First-principles data

| Formula | Case | Functional | Remark | Result |
|---|---|---|---|---|
| bare (111)-oriented copper surface | C atom (bonded to 3 H and O; C-O 1.40 Å) of intact adsorbed Al(OMe)3, surface coverage 1.14 nm⁻² | r2SCAN+rVV10 | - | minimum C–H bond length 1.09 Å; distance from C to its farthest bonded H neighbor 1.10 Å; vertical position with respect to the top non-H surface atom prior to adsorption 3.6 Å |
| amorphous Al2O3 with 7.2 OH per nm² | C atom (bonded to 3 H and C; one of 2 alike) of intact adsorbed Hf(MeCp)2Me(OMe), coverage 0.45 per nm² | r2SCAN+rVV10 | one small patch, and a learned potential made the glass; the surface is metastable, as it has a lower form; a bond of the surface opens | minimum C–H bond length 1.09 Å; distance from C to its farthest bonded H neighbor 1.10 Å; C–C bond length 1.49 Å; vertical position with respect to the top non-H surface atom prior to adsorption 2.0 Å |
| amorphous SiO2 with 4.1 OH per nm² | C atom (in C2H8NSi; bonded to 2 H, N and C) of the adsorbed product of the step O-SiH2(NEt2)* → O-SiH2(NHEt)* + CH2=CH2 (earlier: SiH2(NEt2)2 binds at O-H and loses NEt2 as HNEt2), coverage 0.69 per nm² | r2SCAN+rVV10 | one small patch, and a learned potential made the glass; the surface is metastable, as it has a lower form; the product may have lower forms | minimum C–H bond length 1.09 Å; distance from C to its farthest bonded H neighbor 1.10 Å; C–N bond length 1.49 Å; C–C bond length 1.52 Å; vertical position with respect to the top non-H surface atom prior to adsorption -0.2 Å |
| hydroxylated (-111) surface of monoclinic ZrO<sub>2</sub> with 4.5 bridging OH groups per nm² | C atom (bonded to 3 H and C; one of 2 alike) of intact adsorbed Hf(MeCp)2Me(OMe), surface coverage 0.75 nm⁻² | r2SCAN+rVV10 | - | minimum C–H bond length 1.09 Å; distance from C to its farthest bonded H neighbor 1.10 Å; C–C bond length 1.49 Å; vertical position with respect to the top non-H surface atom prior to adsorption 1.8 Å |